Simulation summary

formula & space group & system & functional & remark & result \\
\hline
4H-SiC & P63mc & Mg on Si's site next to a vacancy of C, 4H polytype, charge 0, Cs symmetry, local vibrational mode: the highest of 3, mostly of atoms other than the defect's Mg, in a phonon gap & PBEsol at r2SCAN's lattice & its lab check passed, but had no case like this & ν_harm 683 cm⁻¹ \\
α-cristobalite SiO2(101) surface with 4.9 single silanol groups per nm² & - & band of the rock of CH3 bonded to C (mixed with the rock of CH2 bonded to C and O; the highest in wavenumber of 3 such; one mode per cell) at the reacting site after the step O-H* + SiMe3(OEt) → O-SiMe2(OEt)* + CH4, 1.6 nm² surface cell & r2SCAN+rVV10 & not checked against measurements; the product may have lower forms & IR intensity per cell with the field normal to the surface 0.1 km/mol \\
Ir(CH2CHCH2)3* → Ir(CH2CHCH2)2* + CH2CHCH2* on NH-precovered Ir(211) (7.7 NH/nm²) & - & supercell area of 1.82 nm² & harmonic transition-state theory on r2SCAN+rVV10//rev-vdW-DF2 & the same calculation in rev-vdW-DF2 missed its lab check on clean surfaces' barriers; may be too fast, as any rise to the separated fragments isn't counted & log10(k_1/s⁻¹), forward step, T = 200 °C 7.9; log10(k_1/s⁻¹), forward step, T = 300 °C 8.8; log10(k_1/s⁻¹), forward step, T = 400 °C 9.4; log10 of the probability of reaction per impinging gas molecule at 300 °C, provided the layer does not block it 0.0 \\
GaN & - & Ga_i–As_N complex, most favourable atomic arrangement for each defect charge & DFT (r2SCAN) & not checked against measurements & relaxation volume for q = +1, E_F at the VBM 38.1 Å³; defect relaxation volume in charge state +1 at E_F = E_CBM 43.8 Å³; rate of change of the formation energy with equibiaxial tensile strain in (001), charge +1, Fermi level at the top of the valence band -782 meV/%; strain derivative of the defect formation energy for uniaxial stress along [100] (tensile strain positive), charge state +1, E_F at the VBM, minimum over defect orientations -309 meV/%; maximum strain derivative of the defect formation energy over orientations, uniaxial tension along [100], charge state +1, Fermi level at the VBM -174 meV/% \\
RuCl2(CO)3* → RuCl2(CO)2* + CO* on Ru(0001) precovered with 3.9 Cl atoms/nm² & - & supercell area of 1.02 nm² & harmonic transition-state theory on optB88-vdW//rev-vdW-DF2 & the same calculation in rev-vdW-DF2 missed its lab check on clean surfaces' barriers; the saddle has no imaginary mode on a rigid slab; the layer rearranges into a higher form than its reference, and a lower one may exist; any barrier to entering the layer is left out; may be too fast, as any rise to the separated fragments isn't counted & log10 of the probability of reaction per impinging gas molecule at 300 °C, provided the layer does not block it 0.0 \\
a Ga vacancy near the interface of pseudomorphic Al0.5Ga0.5N on GaN(0001) & - & 1.0 Å into the GaN from interface 1, the Ga face, (0001), of GaN against Al0.5Ga0.5N, at a site bonded to 4 N & HISS & one site in one model; the defect moves or rebonds away from this site; a broken-symmetry spin state; the same calculation in HSE06 missed its lab check & effective correlation energy U for defect charge q = +1 0.98 eV \\
gallium zinc oxide (amorphous, 2 Ga per 1 Zn) & - & Ga atom (bonded to 4 O; 3.87 Å from the defect) at interstitial H (charge -1; as a hydroxyl; nearest metals Ga at 2.4 Å, Zn at 2.7 Å, Ga at 2.7 Å, Ga at 3.0 Å and Zn at 3.1 Å) & HSE06 on r2SCAN geometries & such values missed their lab check; a learned potential made the glass; metals trap two of the electrons & ⁷¹Ga quadrupole coupling constant (C_Q) 14.5 MHz \\
hydroxylated (0001) surface of α-Al2O3 with a bridging OH density of 15.3 nm⁻² & - & C atom (in C7H11NZr; bonded to H, 2 C and Zr; one of 5 alike) of the adsorbed product of the step O-H* + O-Zr(C5H5)(NMe2)2* → (O)2Zr(C5H5)(NMe2)* + HNMe2 (earlier: ZrCp(NMe2)3 binds at O-H and loses NMe2 as HNMe2), adsorption density 0.73 nm⁻² & HSE06 ΔSCF on r2SCAN+rVV10 geometries & not checked against measurements; the product may have lower forms & core-level C 1s binding-energy shift relative to C bonded to H, 2 C and Zr in gaseous ZrCp(NMe2)3 -1.37 eV \\
amorphous InGaZnO_x (In/Ga/Zn molar ratio 5/1/3) & - & In atom (bonded to 5 O; 3.84 Å from the defect) at an O vacancy holding one H (charge -1; as H on metal; the missing O was bonded to 4 In; nearest metals In at 1.7 Å, In at 1.8 Å, In at 2.2 Å, In at 2.4 Å and Zn at 3.2 Å) & DFT (r2SCAN) & not checked against measurements; a learned potential made the glass; it may ionize in a larger cell; metals trap two of the electrons, and in HSE06 such forms are almost never as stable as charge +1; without the cell's charged background, about 0.2 eV higher per unit of positive charge; with the core hole its sign may differ & initial-state In 1s core-level binding energy shift relative to the In average in the defect-free film -0.45 eV; In 1s binding energy shift without final-state effects, relative to the same atom in the absence of the defect -0.07 eV \\
chlorinated m-HfO2(-111), Cl areal density 9.2 × 10¹⁴ cm⁻² & - & ligand transfer Cl* + HBr → Br* + HCl, which hands Br to a top Hf atom (originally bonded to 4 O and 3 Cl), 1.31 nm² supercell & transition-state theory on RPBE//r2SCAN+rVV10 & r2SCAN+rVV10 missed its lab check on barriers; a lower path may exist; includes the strain of a crowded layer & lg(r/s⁻¹) per free surface site at 150 °C, starting from the gas at a pressure of 1 Torr -17.4; lg(r/s⁻¹) per free surface site at 250 °C, starting from the gas at a pressure of 1 Torr -13.6; lg(r/s⁻¹) per free surface site at 350 °C, starting from the gas at a pressure of 1 Torr -11.1 \\
AlP & F-43m & stretched along [111], otherwise unconstrained & DFT (PBEsol) & - & true tensile stress at 1% strain 1.46 GPa; true tensile stress at 2.5% strain 3.62 GPa; true tensile stress at 5% strain 7.11 GPa; true tensile stress at 7.5% strain 10.4 GPa; true tensile stress at 10% strain 13.2 GPa; true tensile stress at 12.5% strain 15.5 GPa \\
SiHCl2 adsorbed on a Ni/Si-terminated NiSi(111) slab already carrying 1.9 Me-amd per nm² & - & 1.54 nm² cell, Me-amd: N,N'-dimethylacetamidinate & r2SCAN+rVV10//rev-vdW-DF2 & the same calculation in rev-vdW-DF2 missed its lab check on clean surfaces; the layer rearranges into a higher form than its reference, and a lower one may exist; the search may have missed a lower arrangement of the layer; the clean surface's cell may differ in width & shift in adsorption energy vs. the clean surface (positive if weaker) 0.04 eV \\
InGaZnO4 in a low-density amorphous state at 5.53 g/cm³ & - & O vacancy holding one H (charge 0; as H on metal; the missing O was bonded to 1 Ga and 2 Zn; nearest metals Zn at 1.6 Å, Zn at 1.8 Å, Ga at 2.2 Å, Zn at 3.3 Å and Ga at 3.3 Å) & HSE06 on r2SCAN geometries & not checked against measurements; a learned potential made the glass; this form is never the stable one in HSE06 & root-mean-square width of the entire electron spin resonance spectrum arising from indium, gallium and hydrogen hyperfine interactions 133.1 mT; standard deviation of the full EPR spectrum due to In, Ga and H hyperfine splittings excluding the largest-contributing nucleus 6.1 mT; participation ratio P of the spin distribution (~170-atom cell, whole cell = 1) 0.023 \\
a free-standing (100) film of 6 cation layers cut from rutile (P42/mnm) TiO2 & - & 2×2 cell, with 5 HF taken up on each face per 54 Å² cell & LDA on r2SCAN+rVV10 geometries & not checked against measurements & surface energy γ (mean of both faces, relative to the crystal and free HF at 0 K) -1.21 J/m2; mean HF uptake energy per molecule, relative to the adsorbate-free film (negative if downhill) -1.542 eV \\
hafnium-doped rocksalt Zn0.67Mg0.33O, dopant site fraction 4.17%, compensating cation-vacancy site fraction 4.17% & - & zero external stress, random alloy modelled by one Zn28Mg16Hf2O48 SQS & DFT (LDA) & the same calculation in r2SCAN+rVV10 missed its lab check & total energy relative to the wurtzite structure -12.3 meV per formula unit \\
180° wall with an (010) wall plane in the polar o-phase (Pca2_1) of Hf0.889Y0.056Nb0.056O2 & - & tetragonal order parameter not reversed, polar layers in phase, one randomly generated arrangement with 216 sites & r2SCAN+rVV10 & - & average bond length of Hf in the domain interior 2.146 Å; average bond length of Y in the domain interior 2.270 Å; average bond length of Nb in the domain interior 2.071 Å; mean bond length d_av of Hf in the domain-wall layer 2.152 Å; mean bond length d_av of Nb in the domain-wall layer 2.010 Å \\